Computed values

monoclinic Ag₄CdGe₂S₇ (space group Cc), Se_{Ge} defect (site 2 of 2), sublattice concentration 1/4 by DFT (PBEsol) → substitution energy 2.33 eV
triclinic In₃BAs₂Sb₂ (space group P1), Ge_{In} defect (site 1 of 3), sublattice concentration 1/12 by DFT (PBEsol) (remark: doubtful) → substitution energy 0.89 eV
tetragonal TaAsO₅ (space group P4/n), (1 0 0) facet, 6.6 Å thick by DFT (r2SCAN) → electron affinity (EA) 5.27 eV
TeAsI (space group P21/m), neutral As vacancy, 24-atom cell, from the pure elements by rVV10 → formation energy E_f 1.58 eV